DFT results

When Nb4Pt5Sn5 [I-4, no. 82] is calculated with r2SCAN meta-GGA, the calculated lowest direct bandgap is 1.29 eV and the calculated band-gap energy (incl. SOC) is 0.95 eV.
We ran r2SCAN+U+rVV10 on RbFeCl4 (rubidium tetrachloroferrate(III)) [Pnma, no. 62] and found that its calculated Eg is 2.82 eV.
We ran r2SCAN shifted to the HSE06 gap on Li2P3 [C2/m, no. 12] and found that its refractive index at 589 nm for light polarized at 20° to a is 2.98, its b-axis refractive index at 589 nm is 3.22 and its refractive index at 44° from [001] at a wavelength of 589 nm is 3.50.
When Nb3MoGa2C2 [P3m1, no. 156] is calculated with r2SCAN meta-GGA, the 4p orbital population per Ga atom (occupied states) is 2.1, the occupied Ga 4p band centre relative to EF is -3.17 eV, the 2p orbital population per C atom (occupied states) is 3.1 and the occupied C 2p band centre relative to EF is -5.05 eV.
When Na3FeSiO4(BO3) [P2_1/m, no. 11] is calculated with r2SCAN+U shifted to the HSE06 gap, the calculated offset of the absorption onset above the band gap is 0.06 eV, the absorption threshold for vertical transitions at α = 10 μm⁻¹ is 2.18 eV and the limiting efficiency of a 0.5-micrometre-thick solar cell based on the direct absorption spectrum is 29.5 %.
When V2CrPd8 [C2/m, no. 12] is calculated with r2SCAN meta-GGA, the magnetization is 0.012 T and the spin polarization ratio at the Fermi level is -22 %.
We ran r2SCAN meta-GGA on Pd4AgS [C2/c, no. 15] and found that its enthalpy of formation is -0.13 eV per atom.
We ran r2SCAN meta-GGA on thiospinel CuHf2S4 and found that its 3d orbital population per Cu atom (occupied states) is 9.7, its occupied Cu 3d band centre relative to EF is -2.87 eV, its 5d orbital population per Hf atom (occupied states) is 2.8, its 3p orbital population per S atom (occupied states) is 4.7 and its occupied S 3p band centre relative to EF is -4.83 eV.
We ran r2SCAN meta-GGA on HfGe2 [P6222] and found that its 5d orbital population per Hf atom (occupied states) is 3.2, its occupied Hf 5d band centre relative to EF is -2.41 eV, its 4s orbital population per Ge atom (occupied states) is 1.4, its occupied Ge 4s band centre relative to EF is -8.24 eV, its 4p orbital population per Ge atom (occupied states) is 2.7 and its occupied Ge 4p band centre relative to EF is -3.23 eV.
We ran r2SCAN meta-GGA on BaSrSi2 [Pmc2_1, no. 26] and found that its distance between nearest silicon atoms is 2.48 Å, its nearest-neighbour Sr–Si distance is 3.33 Å and its nearest-neighbour Ba–Si distance is 3.36 Å.
We ran r2SCAN meta-GGA on NaMg4P3 [R-3m, no. 166] and found that its density of states effective mass for electrons is 1.5 m_0, its effective density of states in the conduction band at 300 K is 4.5e+19 cm^-3, its energy separation to the next conduction band is 0.73 eV, its mh is 1.3 m_0, its hole DOS mass mdh is 2.3 m_0 and its valence band effective density of states Nv at 300 K is 8.9e+19 cm^-3.
When PtBr2 [R-3m] is calculated with r2SCAN+rVV10, the conduction-band effective mass parallel to the ab plane is 1.9 m_0 and the electron m* (∥ c) is 1.8 m_0.
We ran r2SCAN meta-GGA on Mg2ZnP2 [P3m1, no. 156] and found that its ratio of bulk to shear moduli (K/G) is 2.05, its longitudinal sound velocity is 6.04 km/s, its shear wave velocity is 3.28 km/s, its average acoustic velocity is 3.66 km/s, its Debye temperature is 414 K and its κL,min is 1.0 W m-1 K-1.
We ran r2SCAN meta-GGA on HfFeP [Pnma] and found that its compression modulus is 171 GPa.
When Dy6CrSi2S14 [P1, no. 1] is calculated with r2SCAN meta-GGA, the atomic volume is 20.6 Å^3/atom.
We ran r2SCAN meta-GGA on Fe3Rh2Pt [P4/mmm, no. 123] and found that its average Fe Bader charge is 0.72 e, its average Rh Bader charge is -0.67 e and its average Pt Bader charge is -0.82 e.